First-principles data

When Mo2VPb2Se10 (P-3m1) is calculated with rVV10, the density of states within about 0.4 eV of the Fermi level is 0.767 states/eV per atom, the spin polarisation near the Fermi level is 16.89 % and the largest spin moment on one atom is 1.291 μB.
We ran r2SCAN meta-GGA on Ta3Nb2MoC6 (P3m1) and found that its density of states within about 0.4 eV of the Fermi level is 0.379 states/eV per atom.
We ran r2SCAN meta-GGA on ZnTi2O4 (Cmcm) (remark: doubtful: the average over energy may be far from the value at the Fermi level itself, and can even change the other way) and found that its density of states within about 0.4 eV of the Fermi level is 0.409 states/eV per atom.
We ran r2SCAN meta-GGA on Co3RuPtNi3 (Fmmm) and found that its density of states within about 0.4 eV of the Fermi level is 0.860 states/eV per atom, its spin polarisation near the Fermi level is -50.77 % and its largest spin moment on one atom is 2.092 μB.
We ran DFT-LDA on ZrTi3Te8 (R-3m) (remark: doubtful) and found that its density of states within about 0.4 eV of the Fermi level is 0.509 states/eV per atom.
We ran OFR2 on PdPt2Se6 (P-31c) and found that its density of states within about 0.4 eV of the Fermi level is 0.325 states/eV per atom.
When Hf2TaZrS8 (P3m1) is calculated with rVV10, the density of states within about 0.4 eV of the Fermi level is 0.263 states/eV per atom, the shear modulus (Hill average) is 26.20 GPa, the Young's modulus (Hill average) is 64.87 GPa, the elastic constant C11 is 137.8 GPa, the elastic constant C12 is 30.00 GPa and the elastic constant C13 is 11.61 GPa.
When Hf3ZrSe3Te5 (P3m1) is calculated with r2SCAN+rVV10, the density of states within about 0.4 eV of the Fermi level is 0.195 states/eV per atom.
We ran DFT (PBEsol) on IrMoTaMn (P-43m) and found that its density of states within about 0.4 eV of the Fermi level is 0.782 states/eV per atom, its spin polarisation near the Fermi level is 53.00 %, its largest spin moment on one atom is 2.867 μB, its magnetocrystalline anisotropy (positive for an easy axis) is 0.000 meV/atom, its magnetocrystalline anisotropy per volume (positive for an easy axis) is 0.000 MJ/m³ and its orbital moment of the most magnetic element is 0.065 μB.
When Co4ZrHf2Ge2Si2 (Immm) is calculated with HSE06 hybrid DFT, the density of states within about 0.4 eV of the Fermi level is 0.352 states/eV per atom.
When Hg12RbCs2As9 (Cmmm) is calculated with GAM, the density of states within about 0.4 eV of the Fermi level is 0.347 states/eV per atom.
When BiAu4In2Sb (Amm2) (-0.8% uniaxial deformation along [010]) is calculated with vdW-DF, the density of states within about 0.4 eV of the Fermi level is 0.383 states/eV per atom.
We ran HSE06 hybrid DFT on WTa3Se8 (R-3m) and found that its density of states within about 0.4 eV of the Fermi level is 0.404 states/eV per atom.
We ran TASK on Ag2Ga2STe3 (Pm) (P1 order with 50% unlike pairs) and found that its density of states within about 0.4 eV of the Fermi level is 0.162 states/eV per atom.
We ran HSE06 hybrid DFT on TaV5Nb (P-1) (at 5 GPa) and found that its density of states within about 0.4 eV of the Fermi level is 1.125 states/eV per atom.
We ran MVS on ordered TaIr6Al0.5Ga0.5 (I4/mmm) and found that its density of states within about 0.4 eV of the Fermi level is 0.558 states/eV per atom.
We ran BLYP on ZrTeSe (P1) and found that its density of states within about 0.4 eV of the Fermi level is 0.328 states/eV per atom.
We ran DFT (PBEsol) on Al2VTi3N2 (P3m1) and found that its density of states within about 0.4 eV of the Fermi level is 0.498 states/eV per atom.
When Zn4InPbSi2As8 (Amm2) (+2% uniaxial strain along [010], other dimensions held) is calculated with r2SCAN meta-GGA, the density of states within about 0.4 eV of the Fermi level is 0.305 states/eV per atom, the energy relative to the unstrained cell is 2.953 meV/atom and the uniaxial stress, positive in tension is 2.121 GPa.
We ran rVV10 on C6H14AgN4O12 (P-1) and found that its density of states within about 0.4 eV of the Fermi level is 0.106 states/eV per atom.
When AuCu2Ba4 (P1) (ordered, space group Cm) is calculated with optB88-vdW, the density of states within about 0.4 eV of the Fermi level is 0.701 states/eV per atom.
We ran DFT (PBEsol) on BiZn2Pd8 (C2/m) and found that its density of states within about 0.4 eV of the Fermi level is 0.510 states/eV per atom.
We ran r2SCAN meta-GGA on cubic Ti2MgO4 (-3.6% (111) biaxial strain) and found that its density of states within about 0.4 eV of the Fermi level is 0.576 states/eV per atom, its energy relative to the unstrained cell is 25.02 meV/atom and its mean in-plane stress, positive in tension is -10.12 GPa.
When NbMo3S7Se (P3m1) is calculated with r2SCAN+D3(BJ), the density of states within about 0.4 eV of the Fermi level is 0.202 states/eV per atom, the shear modulus (Hill average) is 36.17 GPa, the Young's modulus (Hill average) is 89.72 GPa, the elastic constant C11 is 213.7 GPa, the elastic constant C12 is 61.49 GPa and the elastic constant C13 is 9.89 GPa.